Simulation summary

We ran BLYP on Y4PtGa3 [Imm2] (remark: doubtful: it includes the strain energy of another functional's geometry) and found that its formation enthalpy is -0.8 eV/atom.
When SrNb2S6 [P-31m] is calculated with GGA-PBEsol, the formation enthalpy is -1.1 eV/atom.
We ran GGA-PBEsol on InSbSSe2 [P3m1] (remark: doubtful: it includes the strain energy of another functional's geometry) and found that its formation enthalpy is -0.4 eV/atom.
We ran DFT-LDA on AuS2Br [C222_1] and found that its formation enthalpy is -0.2 eV/atom.
We ran r²SCAN on In3Al5As3Sb5 [R3m] and found that its formation enthalpy is -0.3 eV/atom.
When Al5PBi2Sb2 [I-4m2] is calculated with r²SCAN, the formation enthalpy is -0.2 eV/atom.
We ran rMS-RPBEl on Mo3VSe8 [P-6m2] (remark: doubtful: it includes the strain energy of another functional's geometry) and found that its formation enthalpy is -0.6 eV/atom.
In experiments on SrCl2 (Fm-3m), the formation enthalpy is -828.4 kJ/mol (298 K). We ran GGA-PBEsol on strontium chloride [P6_3/mmc] and found that its formation enthalpy is -2.4 eV/atom.
When BaTeP2O8 [C2/m] is calculated with r²SCAN, the formation enthalpy is -2.3 eV/atom.
We ran MACE-MPA-0 (machine-learned potential) on NaTbO2 [R-3m] and found that its formation enthalpy is -2.9 eV/atom.
We ran r²SCAN on PbSiGe2 [Pmm2] and found that its formation enthalpy is 0.2 eV/atom.
When In2SnP [P63/mmc] is calculated with GGA-PBEsol, the formation enthalpy is 0.0 eV/atom.
We ran LAK on CdSbP [C2] (remark: doubtful: it includes the strain energy of another functional's geometry) and found that its formation enthalpy is -0.1 eV/atom.
We ran GGA-PBEsol on BaCoCu2 [R-3m] and found that its formation enthalpy is 0.2 eV/atom.
We ran revTPSS on Sc4RuAg3 [P4/mmm] and found that its formation enthalpy is -0.4 eV/atom.
When Rh3AgCu4 [Cm] is calculated with r²SCAN, the formation enthalpy is 0.1 eV/atom.
We ran r2SCAN+D3(BJ) on Mo3ReS6Te2 [Imm2] and found that its formation enthalpy is -0.7 eV/atom.
When SbS2 [C2/m] (C2 starting geometry) is calculated with rev-vdW-DF2, the formation enthalpy is -0.3 eV/atom.
We ran TM on Mn2PtCu8 [C2/m] (remark: not the ground state; doubtful: it includes the strain energy of another functional's geometry) and found that its formation enthalpy is 0.0 eV/atom.
When AgCu2GaTe4 [I-42m] is calculated with r2SCAN+D4 (remark: doubtful: it includes the strain energy of another functional's geometry), the formation enthalpy is -0.2 eV/atom.
We ran r²SCAN on Zr2Pt2GaBi [I-42d] and found that its formation enthalpy is -1.0 eV/atom.
We ran PET-OMat-S (machine-learned potential) on InNaS [R-3m] and found that its formation enthalpy is -0.2 eV/atom.
When CaMg2Hf9O3 [P-3m1] is calculated with DFT-LDA (remark: doubtful: it includes the strain energy of another functional's geometry), the formation enthalpy is -1.0 eV/atom.
We ran GGA-PBEsol on K2CdSiSe4 [I-42m] and found that its formation enthalpy is -0.7 eV/atom.